First-principles data

r2SCAN gives an O atom (bonded to 4 In; 3.29 Å from the defect) at an O vacancy holding one H (charge -1; as H on metal; the missing O was bonded to 3 In and 1 Zn; nearest metals In at 1.7 Å, In at 2.0 Å, In at 2.3 Å, In at 3.5 Å and In at 3.9 Å) in amorphous phase of In-Ga-Zn-O with 10:1:1 cation stoichiometry (remark: such values missed their lab check; a learned potential made the glass; it may ionize in a larger cell; metals trap two of the electrons, and in HSE06 such forms are almost never as stable as charge +1) a ¹⁷O C_Q of -2.48 MHz and a quadrupole asymmetry parameter η of 0.59.